First-principles data

At the G0W0 with spin-orbit coupling level, CdZn2BeTe4 (I-4, no. 82) shows a computed band gap of 2.5 eV.

At the HSE level, Sc5AsS6 (P-1, no. 2) shows a computed band gap of 1.2 eV.